tetragonal SrPbSnTiO<sub>6</sub> (#82), +1.5% isotropic strain within the (100) plane | LDA | volume per atom: 12 Å³ per atom
InGa2P3 (R3), at 3 GPa | revPBE | calculated band-gap energy: 1.0 eV
rhombohedral Mg<sub>2</sub>Cd<sub>2</sub>Zn<sub>3</sub>Te<sub>7</sub> (#160) | PBE | calculated band-gap energy: 0.8 eV
hexagonal CaGa<sub>2</sub> (#194), at 0.5 gigapascals | PBEsol | average DOS within approximately ±0.2 eV of the Fermi level: 0.124 states/eV per atom
trigonal Ag<sub>6</sub>TeSe<sub>5</sub> (#156), -1.5% isotropic strain within the (0001) plane | MACE-MPA-0 (machine-learned potential) | volume per atom: 27 Å³ per atom
trigonal GaAlN<sub>2</sub> (#156) | LDA (remark: doubtful: it includes the strain energy of another functional's geometry) | energy relative to the Pmn21 phase: 2.95 meV/atom
In<sub>3</sub>Ga<sub>3</sub>S<sub>2</sub>Se<sub>4</sub>, nanosheet | HSE06@PBE | calculated band-gap energy: 2.6 eV
tetragonal B<sub>3</sub>SbP<sub>4</sub> (#115) | PBE | average DOS within approximately ±0.2 eV of the Fermi level: 0.191 states/eV per atom
monoclinic HfZrTi<sub>2</sub>Te<sub>8</sub> (#10) | optB88-vdW | enthalpy of formation: -0.9 eV atom⁻¹
InNi3 (Pmmm) | PBEsol | net magnetization: 0.1 μB/atom
SnSi2CGe2 (Cm), +2.4% biaxial strain in the (001) plane | PBE | strain-induced change in total energy: 10.08 meV/atom | mean in-plane stress σ<sub>∥</sub> (positive = tensile): 3.491 GPa
Ta3Al3C5 (P63/mmc), +1% uniaxial strain along [1-100], other dimensions held | PBEsol | average nearest-neighbor distance ⟨d<sub>NN</sub>⟩: 2.086 angstrom | smallest first-neighbour distance of aluminum: 1.881 angstrom | largest Al–ligand distance in the first coordination shell: 2.042 angstrom
tetragonal MgLaYO<sub>4</sub> (#107) | GW (G0W0 from PBE) | calculated band-gap energy: 4.2 eV
monoclinic ZnSn<sub>2</sub>GeO<sub>4</sub> (#8), at 4 gigapascals | rev-vdW-DF2 | volume per atom: 14 Å³ per atom
tetragonal CdMg<sub>4</sub>O<sub>5</sub> (#119) | PET-OMat-S (machine-learned potential) | incompressibility: 109 GPa
monoclinic V<sub>2</sub>CrTa<sub>3</sub>C<sub>6</sub> (#12) | PET-OMat-S (machine-learned potential) | Hill shear modulus: 175.1 GPa | Young's modulus (Voigt–Reuss–Hill average): 429.7 GPa
hexagonal Co<sub>3</sub>Pt<sub>3</sub>Cu<sub>6</sub>B<sub>5</sub> (#189) | PBE | net magnetization: 0.0 μB/atom
TiSeTe, nanosheet | r²SCAN (remark: doubtful) | work function φ: 4.9 eV
hexagonal WP (#187) | PBEsol | enthalpy of formation: -0.5 eV atom⁻¹
Zr3O (P6322), -1% uniaxial strain along [11-20] | PBEsol | average DOS within approximately ±0.2 eV of the Fermi level: 0.705 states/eV per atom | strain-induced change in total energy: 0.804 meV/atom | uniaxial stress (tension positive): -1.377 GPa
tetragonal SmAuSi (#129) | PBE | enthalpy of formation: -0.6 eV atom⁻¹
cubic K<sub>2</sub>TlScBr<sub>6</sub> (#225), at 8 gigapascals | PBE | m<sub>e</sub>*: 0.84 m_0
monoclinic TaVO<sub>5</sub> (#6) | HSE06 | calculated band-gap energy: 1.9 eV
orthorhombic Sn<sub>3</sub>GeO<sub>8</sub> (#65) | HSE06 | calculated band-gap energy: 2.3 eV